First-principles data

CH₃ on Al/Co-terminated CoAl(110) by rev-vdW-DF2 -> shortest C–Co bond length between adsorbate and surface 2.16 Å, shortest C–Al bond length between adsorbate and surface 2.19 Å, longest intra-adsorbate C-H bond length 1.12 Å
CH₃NC(CH₃)NCH_ads on cobalt (0001) by rev-vdW-DF2 -> shortest C–Co bond length between adsorbate and surface 1.88 Å, shortest N–Co bond length between adsorbate and surface 1.98 Å, longest intra-adsorbate C-N bond length 1.45 Å, d(C–C) in the adsorbate 1.49 Å